## amorphous InGaZnO4 of low density (4.75 g/cm³), O atom (of a hydroxyl; neighbours Ga at 1.94 Å (which has 4 O), Zn at 2.19 Å (4 O), Zn at 2.21 Å (4 O); H at 0.989 Å; 0.99 Å from the defect) at interstitial H (charge +1; as a hydroxyl; nearest metals Ga at 2.4 Å, Ga at 2.6 Å, Zn at 2.7 Å, Zn at 2.9 Å and In at 3.2 Å)
LAK ΔSCF on r2SCAN geometries results
remark: a learned potential made the glass; without the cell's charged background, about 0.2 eV higher per unit of positive charge
O 1s chemical shift in binding energy, referenced to the average of all O sites in the defect-free film: 1.79 eV

## beta-Si3N4 (P63/m), interstitial Pt, net spin 1 μB at charge +1 and 0 μB at charge 0
r2SCAN results
ΔQ (+1/0): 10.06 amu^½ Å
maximum displacement of any atom between the q = +1 and q = 0 geometries: 0.69 Å

## the reaction CH3CH(CH3)OH* → CH3C(CH3)OH* + H* on Ir(111) precovered with 11.6 F per nm², 1.03 nm² cell
harmonic transition-state theory on RPBE//rev-vdW-DF2 results
remark: the barrier may be too low, as DFT didn't follow the whole path; any barrier to entering the layer is left out; may be too fast, as any rise to the separated fragments isn't counted
log10 of the reactive sticking coefficient at 300 °C, neglecting site blocking by the layer: -2.4

## Ti_5/α-Al2O3(0001) (clean surface), most stable isomer lying flat on the surface
r2SCAN+rVV10 results
minimum intra-cluster Ti-Ti bond length: 2.64 Å
shortest distance to a surface O atom: 2.08 Å
net Bader charge of the cluster: 4.90 e
sum of the Hirshfeld spin moments of the cluster atoms: 7.9 μ_B
adhesion energy relative to the free cluster frozen in its supported geometry (positive = bound): 14.90 eV